Cu3Al (space group Pmmn), isolated [010] nanowire with a diameter of 0.49 nm, made, 8 atoms per axial period (Al2Cu6), setting with b longer than a by r²SCAN => fractional coordination loss 1 − ⟨Z⟩/Z_bulk of the ideal cut (neighbors within 3.08 Å) 46 %, share of atoms with fewer nearest neighbours than in the bulk (ideal cut) 100 %